DFT results

Crystal & System & Method & Remark & Fermi-level-independent charge state within the band gap of Si [e] \\
\hline
O dangling bond (backed by one Si) with added H near the interface of SiO2 on Si(001) (model 4) & 7.4 Å into the a-SiO2 from interface 1 & DFT-r2SCAN & one site in one model; shallow levels aren't counted; a lower structure may be missing & 0.00 \\
O vacancy near the interfaces of HfO2 over SiO2 on Si(001) & interface no. 4, lower (001) face of Si/amorphous SiO2, 2.6 Å from the interface into the SiO2, site coordinated by 2 Si & DFT-HSE06 & one site in one model; shallow levels aren't counted; includes a wider rearrangement of the stack & 0.00 \\